DFT results

With PBEsol on rescaled r2SCAN geometries, we obtain for the N-O pair (interstitial N and interstitial O) in Rh (space group Fm-3m) (108-site supercell, 2.30 Å apart, sharing 1 host neighbour, N beside 4 Rh, O beside 4 Rh) (remark: not checked against measurements) a binding energy of the complex (positive if association is favoured) of -1.149 eV.
Calculations on a Si dangling bond (backed by three O) near the interface of SiO2 on the polar faces of 4H-SiC (4.6 Å into the amorphous SiO2 from interface 1, the Si face, (0001), of 4H-SiC against SiO2, total charge 0, reaction: Si-Cl + H2O → Si-OH + HCl) with r2SCAN meta-GGA (remark: one path at one site in one model; an end point may not be fully relaxed; a higher saddle may be missing; the path dips below its end; the products have a lower arrangement; only H's modes are counted, with one too many at the saddle; not checked against measurements) yield a ZPE(TS) − ZPE(initial state), H isotope of 0.009 eV, a ZPE correction to the forward barrier (D) of 0.006 eV, a ZPVE correction to the reverse reaction barrier with H of 0.116 eV, a ΔZPE‡_rev (D) of 0.082 eV, a zero-point energy correction to the reaction energy, with hydrogen of -0.107 eV and a reaction ZPE change, products minus reactants, with D of -0.076 eV.
With r2SCAN+rVV10, we obtain for O-deficient monoclinic Hf0.25Zr0.75O2 (P21/c) with 1.56% of O sites vacant and uncompensated (stress-free, one quasi-random Zr24Hf8O63 cell) a density (ρ) of 6.907 g/cm³ and an effective infrared-active mode frequency of 351 1/cm.
Calculations on the etch reaction NiCl2(s) + 2 CH3SH(g) → Ni(SCH3)2(g) + 2 HCl(g) of solid NiCl2 (space group R-3m) with r2SCAN+rVV10 (remark: another spin state is close in energy) yield a net reaction energy per atom removed of 3.37 eV.
With B2GP-PLYP-D3(BJ)//ωB97X-D3(BJ), we obtain for the gas-phase dissociative ionization e⁻ + CF3CH=CHF → CF3CCHF⁺ (rearranged) + H + 2 e⁻ (parent molecule: (E)-1,3,3,3-tetrafluoropropene) (remark: this method's mean absolute error is over its lab check's limit) an Eth (thermochemical, 0 K) of 12.65 eV.
Calculations on the aqueous equilibrium [WO2(OH)2(H2O)2] + C4H6O6 ⇌ [WO(C4H4O6)(OH)2(H2O)] + 2 H2O (ligand, in any protonation state: L-tartrate) with r2SCAN-D4/SMD//B3LYP-D4 with 12 explicit outer waters (remark: not checked against measurements, and ωB97M-V/SMD's mean absolute error on binding constants is 1.8 log units) yield a logarithm of the equilibrium constant (log_10 K) at 25 °C of 3.3.
With HISS, we obtain for S on O's site in bixbyite In2O3 (space group Ia-3) (net spin 0 μB at charge +6 and 1 μB at charge +5) (remark: it has rearranged away from the named sites; the same atoms are lower as another defect; one charge is never the lowest (negative U); an unsure charge correction; one vibration describes it poorly; from an extrapolated curve; such barriers missed their lab check, and real ones can be far lower) an Eb,n (classical, CC diagram, q = +6 before capture) of 0.44 eV and a Marcus barrier for electron capture in charge state +6 of 0.27 eV.
With HSE06 hybrid DFT, we obtain for interstitial O in amorphous In-Ga-Zn oxide (In:Ga:Zn = 1:4:1) (at a site where it rests at charge 0 as a peroxide ion, with O bonded to Ga at 1.90 Å, Zn at 2.00 Å, and O bonded to Ga at 2.00 Å, Ga at 2.18 Å) (remark: a learned potential made the glass; not checked against measurements, and a related check on crystals missed; a single hole may be bound too weakly; one site in one model) an effective two-electron correlation energy (U_eff) of 0.09 eV.